Computed values

At the DFT-r2SCAN level, cubic rubidium actinium protactinium oxide Rb₄AcPa₃O₁₂ (Im-3m) shows a magnetization M of 0.0 μB per atom. At the DFT-r2SCAN level, tetragonal Ti-Co-Ir compound TiCoIr₂ (P4/mmm) shows a magnetization M of 0.0 μB per atom. According to DFT-r2SCAN, tetragonal Ca-Sc-Mg compound Ca₄ScMg₅ (P4/mmm) has a magnetization M of 0.0 μB per atom. At the r2SCAN+rVV10 level, hexagonal LaGdH₂I₄ (P-6m2) shows a magnetization M of 0.0 μB per atom. According to DFT-r2SCAN, monoclinic Ni-Pt compound Ni₅Pt₇ (C2) has a magnetization M of 0.6 μB per atom. According to r2SCAN+U+rVV10, monoclinic indium titanium bromide In₄Ti₃Br₁₂ (Cm) has a magnetization M of 0.0 μB per atom. According to DFT-r2SCAN, Mn3Si2Se6 (P-31c) has a magnetization M of 0.5 μB per atom. According to DFT-r2SCAN, orthorhombic barium calcium manganese nitride Ba₃Ca₃Mn₂N₈ (P2₁2₁2₁) has a magnetization M of 0.1 μB per atom. At the DFT-r2SCAN level, trigonal Yb₂O₂(CN₂) (P-3m1) shows a magnetization M of 0.3 μB per atom. At the r2SCAN+rVV10 level, triclinic rubidium copper indium bromide RbCuInBr₆ (P1) shows a magnetization M of 0.0 μB per atom. At the r2SCAN+U level, orthorhombic copper zinc fluoride CuZn₂F₆ (Pnnm) shows a magnetization M of 0.1 μB per atom. According to r2SCAN+U, monoclinic CsMnPO₃F₃ (P2₁) has a magnetization M of 0.0 μB per atom. According to r2SCAN+rVV10, monoclinic cesium sodium neptunium sulfide Cs₂Na₂NpS₄ (C2/m) has a magnetization M of 0.0 μB per atom. According to r2SCAN+rVV10, CeInSiS4 (P-1) has a magnetization M of 0.0 μB per atom. At the r2SCAN+U level, tetragonal potassium sodium neptunium oxide K₄NaNp₃O₁₂ (I4/mmm) shows a magnetization M of 0.0 μB per atom. According to r2SCAN+rVV10, orthorhombic barium manganese scandium selenide Ba₂MnScSe₅ (Cmc2₁) has a magnetization M of 0.4 μB per atom.